First-principles data

With optB88-vdW//rev-vdW-DF2, we obtain for BH2 adsorbed on Ir(111) precovered with 3.1 acac per nm² (1.61 nm² cell, acac: acetylacetonate) (remark: the same calculation in rev-vdW-DF2 missed its lab check on clean surfaces; the layer rearranges into a lower form than its reference; an adsorbed state may be short-lived; the layer has a lower arrangement that the search missed; the search may have missed a lower arrangement of the layer) a formation energy (reference species: BH₃(g), H₂(g)) of -1.67 eV.
Calculations on C in place of Si close to the boundary between the SiO₂ film and the 4H-SiC(112̄0) substrate (2.3 Å into the 4H-SiC from interface 1, at a site bonded to 4 C, Fermi level at the VBM of 4H-SiC, against graphite and Si) with r2SCAN meta-GGA (remark: one site in one model; not checked against measurements) yield a formation energy for a defect charge of +1 of 4.14 eV and a formation energy for a defect charge of 0 of 3.63 eV.
Calculations on CH₃C(CH₂)CH₂ on Hf/N-terminated HfN(100) with r2SCAN+rVV10//rev-vdW-DF2 (remark: the same calculation in rev-vdW-DF2 missed its lab check) yield a formation energy (reference species: CH₄(g), H₂(g)) of 2.16 eV.
With rev-vdW-DF2, we obtain for adsorbed AlFI on the Al-terminated ZrAl₃(110) slab in the D0₂₃ structure (remark: this method missed its lab check) a reaction energy to form it from solid aluminum and gaseous HF, HI and H₂ of -3.66 eV.
With optB88-vdW//rev-vdW-DF2, we obtain for Ti(cyclo[CCHCHCHCH]) adsorbed on Al-terminated γ-TiAl(110) precovered with 15.3 Al per nm² (slab cell with a surface area of 1.37 nm²) (remark: the same calculation in rev-vdW-DF2 missed its lab check on clean surfaces; the surface itself rearranges; the layer rearranges into a higher form than its reference, and a lower one may exist) a formation energy (reference species: Ti(s), CH₄(g), H₂(g)) of 3.66 eV and an adsorption energy penalty vs. the clean surface (positive = weaker binding) of -0.92 eV.
Calculations on SiBr₂CH₃ adsorbed on the (110) facet of Mo₅Si₃ with Si as the terminating layer with rev-vdW-DF2 (remark: this method missed its lab check) yield an E_form using CH₄, SiH₄, HBr and H₂ gases as references of -2.60 eV.
With HSE06 hybrid DFT, we obtain for H interstitial in amorphous Sn-Zn-O (Sn:Zn = 1:2) (averaged over 8 sites with the hydroxyl O coordinated by 1 Sn and 2 Zn, E_F at the CBM, referenced to ½H₂) (remark: a learned potential made the glass; not checked against measurements) an energy of formation for charge state +1 of -0.69 eV.
With r2SCAN+rVV10//rev-vdW-DF2, we obtain for SiH₃ adsorbed on the F-precovered (16.9 nm⁻²), Si-terminated (112) surface of tetragonal WSi₂ (slab cell with a surface area of 1.24 nm²) (remark: the same calculation in rev-vdW-DF2 missed its lab check on clean surfaces; the surface itself rearranges; the layer rearranges into a higher form than its reference, and a lower one may exist; the layer has a lower arrangement that the search missed; may include a further rebuilding of the surface) a formation energy (reference species: SiH₄(g), H₂(g)) of 0.26 eV.